crystal, case, theory, remark, quadrupole coupling C_Q of ¹⁷O [MHz]
amorphous InGaZnO4, "O atom (bonded to 2 In and 2 Ga; to 1 In and 2 Ga without the defect; 3.85 Å from the defect) at an O vacancy (charge 0; the missing O was bonded to 2 Ga and 1 Zn; nearest metals Ga at 1.1 Å, Zn at 2.1 Å, Ga at 2.8 Å, Ga at 3.0 Å and Ga at 3.2 Å)", HSE06 on r2SCAN geometries, such values missed their lab check; a learned potential made the glass, -4.11